DFT results

The band of the O-H stretch of hydrogen-bonded OH bonded to two Al (the 3rd highest in wavenumber of 3 such; one mode per cell) at the reacting site after the step O-H* + MoF6 → O-MoF5* + HF on hydroxylated α-Al2O3(0001), with 15.3 bridging OH per nm² (1.4 nm² cell) was studied in r²SCAN+rVV10 (remark: the product may have lower forms), where its mean length of the stretching bonds equals 0.967 Å, its Cartesian force constant between the bond's two atoms (along the bond) equals 46.3 eV/Å² and its hydrogen-bond length from H to O equals 1.96 Å.